First-principles data

PW91 predicts that Mg3ZnSe3S (P4/mmm, No. 123) (remark: doubtful: it includes the strain energy of another functional's geometry) has a mixing energy relative to Mg3ZnS4 and Mg3ZnSe4 in the Pm-3m structure of 18.36 meV per atom.